alpha-aluminium oxide (space group R-3c), Fe_Al defect, charge 0, spin 5/2, about C3 symmetry, nucleus: Al with 6 O at 1.86 to 1.97 Å, 2.71 Å from the atom with the most spin
functional: DFT-HSE06
²⁷Al quadrupolar coupling constant: 2.10 MHz
EFG asymmetry parameter η: 0.00
spin density integrated over the atom's Voronoi cell: -0.001 electrons
p contribution to the site's PAW-sphere spin magnetisation: -0.001 electrons

w-aluminium nitride, P_Al defect, charge -3, spin 1/2, about C1 symmetry, nucleus: Al with 4 N at 1.86 to 1.96 Å and 1 P at 2.43 Å, 2.43 Å from the atom with the most spin
functional: PBEsol on HSE06 geometries
remark: this charge is never the stable one
²⁷Al quadrupolar coupling constant: -5.12 MHz
spin density integrated over the atom's Voronoi cell: 0.076 electrons

hexagonal lanthanum(III) oxide, Al_La defect, charge -1, spin 1/2, about Cs symmetry, nucleus: Al with 4 O at 1.79 to 1.81 Å, part of the defect, 3.92 Å from the atom with the most spin
functional: r2SCAN on HSE06 geometries
remark: the cell is far too small for this state
²⁷Al quadrupolar coupling constant: 8.38 MHz
spin density integrated over the atom's Voronoi cell: 0.004 electrons